| Formula | Case | Functional | Remark | Result |
|---|---|---|---|---|
| a 4-atom Mg cluster on Al(111) | lowest flat-lying form | r²SCAN+rVV10 | - | closest Mg···Mg contact within the cluster 3.03 angstrom; shortest interatomic distance to Al in the surface 2.79 angstrom; sum of the Hirshfeld spin moments of the cluster atoms 0.0 μ_B; adhesion energy relative to the free cluster frozen in its supported geometry (positive = bound) 5.30 eV |
| supported Mg_3 cluster on a single layer of MoTe2 | lowest flat-lying form | r²SCAN+rVV10 | - | closest Mg···Mg contact within the cluster 3.07 angstrom; shortest interatomic distance to Te in the surface 3.06 angstrom; Σq_Bader over the cluster atoms 1.53 e; sum of the Hirshfeld spin moments of the cluster atoms 0.0 μ_B; adhesion energy relative to the free cluster frozen in its supported geometry (positive = bound) 1.57 eV |
| clean AlN(10-10) surface with an adsorbed Mg_2 cluster | lowest flat-lying form | r²SCAN+rVV10 | the program warned about an electronic state | closest Mg···Mg contact within the cluster 3.75 angstrom; shortest interatomic distance to N in the surface 2.13 angstrom; Σq_Bader over the cluster atoms 2.71 e; sum of the Hirshfeld spin moments of the cluster atoms 0.3 μ_B; adhesion energy relative to the free cluster frozen in its supported geometry (positive = bound) 3.14 eV |
| Mg_3 on ML 1T-HfS2 | lowest heaped or upright form | r²SCAN+rVV10 | - | closest Mg···Mg contact within the cluster 2.94 angstrom; shortest interatomic distance to S in the surface 2.53 angstrom; sum of the Hirshfeld spin moments of the cluster atoms 0.0 μ_B; adhesion energy relative to the free cluster frozen in its supported geometry (positive = bound) 3.97 eV |